MgZn<sub>2</sub>Se<sub>3</sub> (space group I-4m2) by GGA-PBEsol -> harmonic mean of the directional hole effective masses 0.301 m0, G<sub>VRH</sub> 22.48 GPa, Young's modulus (Voigt–Reuss–Hill average) 59.81 GPa, C<sub>11</sub> 97.14 GPa, C<sub>12</sub> 29.35 GPa
rock salt SnAs (space group Fm-3m) by r²SCAN -> average volume per atom 23.7 Å^3/atom